Simulation summary

With r2SCAN, we obtain for tetragonal Sc2PdIn8 in P4/mmm an average interband ε2 from 800 to 2500 nm of 43.6, a volume-normalized absorption cross-section of a small spherical particle in water, averaged over λ = 700–1350 nm of 3.78 μm² per μm³ and a volume-normalized absorption cross-section of a small spherical particle in water, averaged over λ = 400–700 nm of 12.5 μm² per μm³.
With G0W0@r2SCAN, we obtain for orthorhombic TaPt in Pmma (start: r²SCAN) a G0W0 electron lifetime at 2 eV of 5.9 fs, an electron λ_inel (2 eV, G₀W₀) of 2.8 nm, a hot-hole lifetime at 2 eV (G0W0) of 6.7 fs, a G0W0 hole inelastic mean free path at 2 eV of 3.6 nm and an electron λ_inel (5 eV, G₀W₀) of 0.9 nm.
Calculations on hexagonal ZrRh6Ge4 in P-6m2 with r2SCAN yield an electrical resistivity of a square nanowire 8 nm wide at room temperature (r2SCAN, with any SOC correction) of 51.4 μΩ-cm, a τ_Drude (300 K, r2SCAN, SOC-corrected where applicable) of 10.8 fs, a phonon contribution to the resistivity at 77 K from Ziman's formula with the r2SCAN functional and any spin-orbit coupling (SOC) correction of 8.80 μΩ-cm, a plasma frequency (r2SCAN, with any SOC correction) of 3.09 eV, a relative increase in electron-phonon resistivity with temperature at room temperature in r²SCAN (spin-orbit correction included, if any) of 0.353 % per K and a ratio of worst-direction to best-direction resistivity in r2SCAN, after any SOC correction of 1.74.
With r2SCANh, we obtain for orthorhombic CdInAsS in Pca21 a clamped-ion dielectric permittivity ε(∞) of 7.53, a lowest zone-center optical phonon frequency of 43 cm⁻¹ and a max. Gamma-point phonon frequency (incl. LO/TO splitting) of 301 cm⁻¹.